Simulation summary

When a single titanium adatom at a close-packed step of Ir(100) is calculated with transition-state theory on RPBE with r²SCAN+rVV10's prefactor (remark: the same calculation in r2SCAN+rVV10 missed its lab check on barriers), the rate constant k(25 °C) per path for terrace hops is 0.0026 s⁻¹, the rate constant k(100 °C) per path for terrace hops is 2.8 s⁻¹, the rate constant k(250 °C) per path for terrace hops is 8300 s⁻¹ and the rate constant k(400 °C) per path for terrace hops is 690000 s⁻¹.

When In/Rh(111) (single adatom, B step, triangular microfacet) is calculated with transition-state theory on PBEsol (remark: the same calculation in r2SCAN+rVV10 missed its lab check on barriers; only a scale, as the barrier is under 3 kT), the rate constant k(100 °C) per path for terrace hops is 1.1e+11 s⁻¹, the rate constant k(250 °C) per path for terrace hops is 2.2e+11 s⁻¹ and the rate constant k(400 °C) per path for terrace hops is 3.2e+11 s⁻¹.